{"compound": "W at the hcp Ru Σ13 (31-40)[0001] symmetric tilt boundary", "system": "Ru substitutional site, 2.5 Å off the boundary plane, 1 solute/0.83 nm²", "method": "DFT-r2SCAN", "remark": "this method missed its lab check", "energy change on moving the solute from a substitutional site in bulk Ru to the segregation site [eV]": -0.21}
{"compound": "solid Rh(C5H4NO2)(CO)2 (C5H4NO2 has SMILES O=c1ccccn1[O-])", "system": "molecular crystal, space group P21/c, Z = 4 in the primitive cell", "method": "r2SCAN-D4//rev-vdW-DF2", "remark": "the same calculation in rev-vdW-DF2 missed its lab check on differences between like compounds", "static-lattice sublimation energy [kJ/mol]": 106.9, "sublimation enthalpy at 298 K from the static energy with a −2RT correction [kJ/mol]": 101.9, "static sublimation energy (D4 dispersion term only) [kJ/mol]": 54.8}
{"compound": "Cr_Mo–H_ad complex in free-standing monolayer 2H-MoS2", "method": "rev-vdW-DF2", "remark": "a lower bound, as the guest's own compounds aren't counted; not checked against measurements", "formation energy in the neutral charge state (Mo-rich, bcc Cr and H2 gas as the Cr and H reservoirs) [eV]": 1.85, "formation energy in the neutral charge state (S-rich, bcc Cr and H2 gas as the Cr and H reservoirs) [eV]": -0.83}
{"compound": "the gas-phase reaction Fe(C2Me2)(CO)4 → Fe(CO)4 + butyne", "system": "C2Me2: 2-butyne, butyne: 2-butyne", "method": "ωB97M-V//PBE0-D3(BJ)", "remark": "this method missed its lab check; unsure, as CCSD(T) disagrees; a ground state's spin is unsure", "bond dissociation enthalpy at 298 K [kJ/mol]": 99.6, "Gibbs free energy change of the reaction at 298 K and 1 bar [kJ/mol]": 42, "Gibbs free energy change of the reaction at 500 K and 1 bar [kJ/mol]": 2, "Gibbs free energy change of the reaction at 700 K and 1 bar [kJ/mol]": -38}
{"compound": "Si adatom on Rh(111) precovered with 9.9 Si atoms per nm²", "system": "slab cell with a surface area of 1.01 nm²", "method": "rev-vdW-DF2", "shortest adsorbate-to-substrate Si–Rh bond distance [angstrom]": 2.37, "shortest Si_ads–Si_surf distance [angstrom]": 2.73}
{"compound": "hexagonal boron nitride", "system": "Zn interstitial (Zn_i)", "method": "DFT-HSE06", "remark": "a lower state may be missing; this method missed its lab check on levels", "emission FWHM at 300 K for hole capture in charge state 0 [eV]": 0.56}
{"compound": "amorphous SiO2 with 2.1 OSiMe3 and 2.1 OH per nm²", "system": "etch step (*O)3Si(OH) + HF(g) → (*O)3SiF + H2O(g) (HF replacing OH), at the Si that starts bonded to O at 1.60, O at 1.61, O at 1.62 and O at 1.65 Å, whose 1.62 Å bond breaks, 1.45 nm² cell", "method": "transition-state theory on rev-vdW-DF2//r2SCAN+rVV10", "remark": "r2SCAN+rVV10 missed its lab check on barriers; one patch of a glass that a learned potential made; one site of one small amorphous model", "log10 of the elementary-step rate per free surface site in s⁻¹ from the gas at p = 1 Torr and T = 25 °C": -7.2, "log10 of the elementary-step rate per free surface site in s⁻¹ from the gas at p = 1 Torr and T = 250 °C": -3.2, "log10 of the elementary-step rate per free surface site in s⁻¹ from the gas at p = 1 Torr and T = 600 °C": -1.0, "log10 of the elementary-step rate constant in s⁻¹ from the adsorbed state at T = 25 °C": -4.6, "log10 of the elementary-step rate constant in s⁻¹ from the adsorbed state at T = 250 °C": 2.5, "log10 of the elementary-step rate constant in s⁻¹ from the adsorbed state at T = 600 °C": 6.3}
{"compound": "the reaction Mo(EtCp)* + O* → Mo(cyclo[C(CH2CH2)CHCHCHCH])* + OH* on Mo(110)", "method": "harmonic transition-state theory on optB88-vdW//rev-vdW-DF2", "remark": "the same calculation in rev-vdW-DF2 missed its lab check on barriers", "log₁₀(k_1/s⁻¹), forward step, per site with θ = 1 for each adsorbed reactant, T = 200 °C": -7.3, "log₁₀(k_1/s⁻¹), forward step, per site with θ = 1 for each adsorbed reactant, T = 300 °C": -3.9, "log₁₀(k_1/s⁻¹), forward step, per site with θ = 1 for each adsorbed reactant, T = 400 °C": -1.4, "base-10 logarithm of the per-site reverse rate constant in s⁻¹ at 300 °C and unit coverages": 3.5}
{"compound": "monoclinic (P21/c) Hf0.5Zr0.5O2 with Ni on 6.25% of the cation sites and compensating vacancies on 3.12% of the O sites", "system": "stress-free, one quasi-random Hf15Zr15Ni2O62 cell", "method": "DFT-r2SCAN", "ε_r^S (static, mean)": 18.0, "lowest eigenvalue of the clamped static dielectric tensor": 15.2, "intermediate principal value of the clamped static dielectric tensor": 18.9, "largest principal static dielectric constant at fixed strain": 20.0}
{"compound": "gaseous BMe2(OH)", "method": "PBE0-D3(BJ)", "central-atom-to-ligand B-C distance [angstrom]": 1.569, "central-atom-to-ligand B-O distance [angstrom]": 1.365, "IAO atomic charge at the B centre [e]": 0.50, "q_Bader(B), central atom [e]": 2.13}
{"compound": "the reaction AlH2(Me-amd)* → AlH(Me-amd)* + H* on Al/Sc-terminated Al3Sc(111)", "system": "Me-amd: N,N'-dimethylacetamidinate", "method": "harmonic transition-state theory on RPBE//rev-vdW-DF2", "remark": "no saddle, as the path falls straight to the products", "base-10 logarithm of the per-site reverse rate constant in s⁻¹ at 300 °C and unit coverages": -3.8, "log10 of the probability of reaction per surface impingement from the gas at 300 °C": -11.1}
{"compound": "Al/Ir-terminated IrAl(110) bearing a Cp adlayer", "system": "slab cell with a surface area of 1.79 nm²", "method": "r2SCAN+rVV10//rev-vdW-DF2", "remark": "not checked against measurements", "average formation energy per adsorbed species at 0.6 per square nanometre, relative to CH4 and H2 in the gas phase [eV]": 5.29, "average formation energy per adsorbed species at 1.1 per square nanometre, relative to CH4 and H2 in the gas phase [eV]": 5.27, "average formation energy per adsorbed species at 1.7 per square nanometre, relative to CH4 and H2 in the gas phase [eV]": 5.29, "average formation energy per adsorbed species at 2.2 per square nanometre, relative to CH4 and H2 in the gas phase [eV]": 5.32, "average formation energy per adsorbed species at 2.8 per square nanometre, relative to CH4 and H2 in the gas phase [eV]": 5.41, "average formation energy per adsorbed species at 3.9 per square nanometre, relative to CH4 and H2 in the gas phase [eV]": 5.66}
{"compound": "gas-phase reaction cod → cyclo[CH2CH2CHCHCH2CHCHCH] + H", "system": "cod: 1,5-cyclooctadiene", "method": "a collision-limit estimate on r2SCAN-D4//PBE0-D3(BJ) with Lindemann falloff", "remark": "not checked against measurements", "lg(k_upper / s⁻¹) at 300 °C, 100 Pa of N2": -12.4}
{"compound": "gaseous TaCl4(NSi2H6)", "system": "name: tetrachloro(disilylamido)tantalum", "method": "ωB97M-V without VV10//ωB97X-D3(BJ)", "dipole moment [D]": 2.72}
{"compound": "4-atom Cu nucleus on F-covered α-Al2O3(0001) with an areal density of 15.3 bridging F atoms per nm²", "system": "unreacted with the surface", "method": "HSE06+D3(BJ)//r2SCAN+rVV10", "remark": "the same calculation in r2SCAN+rVV10 missed its lab check", "energy of the heaped or upright form less the flat-lying form [eV]": -0.02}
{"compound": "gallium antimonide", "space_group": "F-43m", "system": "Si substituting for Ga at the (110) antiphase boundary, q = +1", "method": "r2SCAN (VASP)", "Bader charge of Si at the site nearest the fault plane [e]": 0.1, "distance from Si on the site closest to the fault plane to its nearest Ga neighbor [angstrom]": 2.458, "distance of the Si atom from its nominal position when occupying the site nearest the fault plane [angstrom]": 0.04, "Q_Bader(Si), far from the fault [e]": 0.2, "distance from Si to its nearest Sb neighbor in the bulk-like region far from the fault [angstrom]": 2.623, "off-site shift Δr(Si) at a site remote from the fault [angstrom]": 0.01}
{"compound": "interstitial O at the metastable form of the coincidence interface of Al-terminated θ-CuAl2(001) with N-terminated WC-type TaN(0001)", "system": "solute coverage 1 atom per 1.08 nm², 3:15 coincidence cell, 15° rotation, TaN strained 0.1% and -3.7%", "method": "DFT-r2SCAN", "remark": "not checked against measurements; an idealized interface, with no sites tried inside the TaN; the clean interface may be only metastable; a lower structure may exist", "E_seg,min (bulk interstitial reference in CuAl2, negative = bound) [eV]": -0.69}
{"compound": "unimolecular decomposition of MoOClBr(g) to MoClBr(g) and O(g)", "method": "PBE0-D3(BJ)//ωB97X-D3(BJ)", "remark": "not checked against measurements", "ΔE_diss(0 K) [eV]": 6.43}
{"compound": "amorphous HfO2 with 6.7 OH groups/nm²", "system": "surface O atom (bonded to Hf, and to Hf of the adsorbate; level with the adsorbate-free surface's top heavy atom) beside the adsorbed product of the step O-HfCl3* + H2O → O-HfCl2(OH)* + HCl (earlier: HfCl4 binds at O-H and loses Cl as HCl), coverage = 0.84/nm2", "method": "HSE06 ΔSCF on r2SCAN+rVV10 geometries", "remark": "its lab check passed, but had no case like this; one small patch, and a learned potential made the glass; the product may have lower forms", "O 1s core ionization energy (relative to the vacuum level of the surface with no adsorbate, calibrated using one experimental peak) [eV]": 534.67, "O 1s relative binding energy (substrate line set to zero) [eV]": 0.32}
{"compound": "GaN (P63mc) with Se on 6.25% of the N sites (2.7×10²¹ cm⁻³)", "system": "periodic array of neutral dopants, at the undoped r2SCAN lattice, no spin-orbit coupling", "method": "TASK on r2SCAN geometries", "remark": "not checked against measurements; its carriers are neither clearly free nor bound", "VBM shift upon doping, with host-core alignment [eV]": 0.254, "retained spectral weight at the valence band maximum (VBM) [%]": 60, "projection of the VBM state onto Se [%]": 24}
{"compound": "SiH4/β-Si3N4(10-10) (clean surface)", "system": "molecular adsorption, coverage 0.76 nm⁻²", "method": "r2SCAN+rVV10", "remark": "not checked against measurements; at best metastable, as a reacted form is lower in r2SCAN+rVV10", "adsorbate binding energy E_b (more negative = stronger binding) [eV]": -0.64}
{"compound": "β-gallium oxide", "system": "Te atom occupying an O lattice site (Te_O), O site with 3 Ga ligands, mean bond length 1.91 Å, net spin moment 1 μB when the charge is +3 and 0 μB when it is +2", "method": "DD-r2SCAN", "remark": "one charge is never the lowest (negative U); such values missed their lab check", "E(q = +3, R_eq of q = +2) − E(q = +3, R_eq of q = +3) [eV]": 1.14, "S_HR in charge state +3, from the geometry of charge state +2": 45, "effective vibrational quantum ħΩ at charge +3 along the generalized coordinate Q between charge states +3 and +2 [meV]": 20, "E(q = +2, R_eq of q = +3) − E(q = +2, R_eq of q = +2) [eV]": 1.21, "S_HR in charge state +2, from the geometry of charge state +3": 48, "effective vibrational quantum ħΩ at charge +2 along the generalized coordinate Q between charge states +3 and +2 [meV]": 21}
{"compound": "gas-phase ligand exchange Ir(acac)(CO)2 + SiH(CH3)3 → IrH(CO)2 + Si(CH3)3(OC(CH3)(CHC(CH3)(O)))", "system": "acac: acetylacetonate", "method": "PBE0-D3(BJ)//ωB97X-D3(BJ)", "remark": "not checked against measurements", "H(TS) − ΣH(isolated starting reactants) at 298 K for step 1 of 2 on the singlet path [kJ/mol]": 63.7}
{"compound": "Sb atom inserted into amorphous Si3N4", "system": "in charge state 0, mean value across supercells", "method": "DFT-r2SCAN", "remark": "a learned potential made the glass; the guest binds to a flaw of the glass in some cells", "Bader charge of Sb in the initial state of the migration [e]": 0.62, "net magnetic moment (spin) before the hop [μB]": 1, "distance from Sb to its nearest atom at the start of migration [angstrom]": 2.18, "strain energy of the glass in the initial state of migration [eV]": 3.94}